Computed values

1. Cd2SnO4 [Pbam], Co substituting for Cd, 1 in 8: r²SCAN+rVV10 total magnetization of the cell 3 Bohr magnetons, maximum atom-resolved spin moment 2.659 Bohr magnetons
2. delafossite AgGaO2 [R-3m], Cr_Ga defect, 25% Cr doping: PBEsol total magnetization of the cell 3 Bohr magnetons
3. Sr3Sn2O7 [Cmcm], Au substituting for Sn, 1 in 4: r²SCAN-L (remark: doubtful) total magnetization of the cell 0.375 Bohr magnetons, maximum atom-resolved spin moment 0.156 Bohr magnetons
4. K2CdCl4 [C2/m], Se_Cl defect (next to 2 Cd), 1 out of 16: PBEsol+SOC total magnetization of the cell 0.973 Bohr magnetons, maximum atom-resolved spin moment 0.469 Bohr magnetons, maximum absolute site-resolved orbital moment m_orb 0.033 Bohr magnetons
5. LiNbO3-type ZnTiO3 [R3c], Mg substituting for Ti, 25% Mg: r²SCAN total magnetization of the cell 2 Bohr magnetons, maximum atom-resolved spin moment 0.402 Bohr magnetons
6. ordered Mg0.375Cd0.25Zn0.375O [Cm], N_O defect (site 4 of 8), 1 out of 16: M05-2X total magnetization of the cell 1 Bohr magnetons, maximum atom-resolved spin moment 0.520 Bohr magnetons
7. BaCu3O4 [Cmmm], Co_Cu defect (site 2 of 2), 1 out of 12: vdW-DF-cx (remark: doubtful: the moment doesn't fit the electron count, so bands are partly filled on this k-mesh) total magnetization of the cell 2.842 Bohr magnetons, maximum atom-resolved spin moment 1.668 Bohr magnetons
8. C15 YbRh2, Va_Yb (q = 0) defect, supercell of 24 atoms: HSEsol (remark: doubtful) total magnetization of the cell 3.99 Bohr magnetons
9. zircon-type ScVO4 [I41/amd], Zn substituting for V, 1 in 6: PBEsol total magnetization of the cell 3 Bohr magnetons, maximum atom-resolved spin moment 0.487 Bohr magnetons
10. K4BaU3O12 [Im-3m], vanadium substitutional on U, 1 out of 6: r²SCAN total magnetization of the cell 1 Bohr magnetons, maximum atom-resolved spin moment 0.189 Bohr magnetons
11. bridgmanite (MgSiO3) [Pnma], Ti_Mg defect, 1 out of 8: PBEsol total magnetization of the cell 2 Bohr magnetons, maximum atom-resolved spin moment 1.379 Bohr magnetons
12. Fe3Ni [P2/m]: HSEsol total magnetization of the cell 38.68 Bohr magnetons, maximum atom-resolved spin moment 3.087 Bohr magnetons